Computed values

gaseous Hf(OMe)4(SMe2)⁺ (doublet, cation of: (dimethyl sulfide)tetramethoxohafnium) was studied in ωB97X-D3(BJ), where its highest single-ligand methoxide spin population (Hirshfeld analysis) equals 0.23 and its Hirshfeld spin population on the dimethyl sulfide ligand equals 0.75.